Compound	Space group	System	Theory	Remark	Result
amorphous InGaZnO<sub>4</sub>	-	O atom (bonded to 1 In, 1 Ga and 2 Zn; 3.30 Å from the defect) at an O vacancy (charge +2; the missing O was bonded to 1 In and 2 Zn; nearest metals In at 2.2 Å, Zn at 2.4 Å, Zn at 2.5 Å, Ga at 2.7 Å and Ga at 2.8 Å)	r2SCAN	not checked against measurements; a learned potential made the glass; without the cell's charged background, about 0.2 eV higher per unit of positive charge; with the core hole its sign may differ	initial-state O 1s core-level shift (CLS) from the mean O binding energy in the defect-free film -0.09 eV; initial-state O 1s core-level shift (CLS) from the same atom's binding energy in the pristine structure 0.14 eV
reaction Ru(C6H6)(chd)* → Ru(cyclo[CH2CHCHCHCHCH])(C6H6)* + H* on Al-terminated RuAl(100)	-	chd: 1,3-cyclohexadiene	harmonic transition-state theory on RPBE//rev-vdW-DF2	the barrier may be too low, as DFT didn't follow the whole path; the reactant is unbound in this method, so this means little	log₁₀ of the forward rate constant k<sub>f</sub> (s⁻¹) at 200 °C 1.4; log₁₀ of the forward rate constant k<sub>f</sub> (s⁻¹) at 300 °C 3.2; log₁₀ of the forward rate constant k<sub>f</sub> (s⁻¹) at 400 °C 4.5
amorphous In-Ga-Zn oxide (In:Ga:Zn = 3:1:2)	-	O atom (bonded to 4 Zn; 2.60 Å from the defect) at an O vacancy holding one H (charge -1; as H on metal; the missing O was bonded to 2 In and 2 Zn; nearest metals In at 1.3 Å, In at 1.7 Å, In at 2.8 Å, Zn at 3.8 Å and Ga at 3.8 Å)	LAK on r2SCAN geometries	such values missed their lab check; a learned potential made the glass; metals trap two of the electrons, and in HSE06 such forms are almost never as stable as charge +1	¹⁷O QCC (C_Q) 1.00 MHz
gaseous Ru(PF3)4	-	name: tetrakis(trifluorophosphine)ruthenium	ωB97M-V//ωB97X-D3(BJ)	-	singlet-to-triplet electronic energy change 0.44 eV
Os	P6<sub>3</sub>/mmc, hexagonal	suspended (0001)-oriented film, 0.22 nm in thickness,, 1 monolayer	RPBE on rescaled r2SCAN geometries	the relaxation wasn't fully converged; functionals differ widely on its moments	largest atomic moment, m<sub>max</sub> 1.04 μ_B; signed sum of atomic magnetic moments in the 1-atom cell 1.04 μ_B
methylated amorphous SiO<sub>2</sub> with 2.8 Si-CH<sub>3</sub>/nm² and 1.4 OH/nm² (model of SiOCH)	-	CF3C2H4SH adsorbed, A = 1.45 nm² per cell	ωB97M-V//r2SCAN+rVV10	not checked against measurements; one patch of a glass that a learned potential made; the slab may have a lower form	ΔE<sub>ads</sub> for the molecularly adsorbed state (negative = stable) -0.74 eV
amorphous In-Ga-Zn-O (In:Ga:Zn = 3:1:1)	-	O atom (bonded to 2 In and 1 Zn; 3.77 Å from the defect) at an O vacancy (charge 0; the missing O was bonded to 2 In and 1 Zn; nearest metals In at 1.3 Å, In at 2.2 Å, Zn at 2.8 Å, Ga at 3.2 Å and In at 3.5 Å)	LAK on r2SCAN geometries	such values missed their lab check; a learned potential made the glass; includes a lasting rearrangement of the glass	¹⁷O QCC (C_Q) 4.02 MHz
polar orthorhombic (Pca21) Hf0.5Zr0.5O2 with Gd on 12.5% of the cation sites and Nb on 12.5% of the cation sites	-	stress-free, one quasi-random Hf12Zr12Gd4Nb4O64 cell	r2SCAN+rVV10	-	average Z*<sub>Born</sub>(Gd) 4.06 e; average Z*<sub>Born</sub>(Hf) 5.29 e; average Z*<sub>Born</sub>(Zr) 5.39 e; average Z*<sub>Born</sub>(Nb) 6.24 e; average Z*<sub>Born</sub>(O) -2.65 e